PET-OMat-S (machine-learned potential) predicts that Ti₄CSb₂P (P-3m1) has a lowest optical-branch frequency at the BZ center (negative for an imaginary mode) of 87.54 1/cm.
HSE gives ScBaSiF (P4/nmm) (ε_biax = +1.5% in the (100) plane, all other strains zero) a lowest optical-branch frequency at the BZ center (negative for an imaginary mode) of 53.44 1/cm.
PBEsol+D3(BJ) gives MgLiP (R-3m) a lowest optical-branch frequency at the BZ center (negative for an imaginary mode) of 142.0 1/cm.
DFT-LDA gives SnInRh₂ (P4/mmm) a lowest optical-branch frequency at the BZ center (negative for an imaginary mode) of 106.1 1/cm.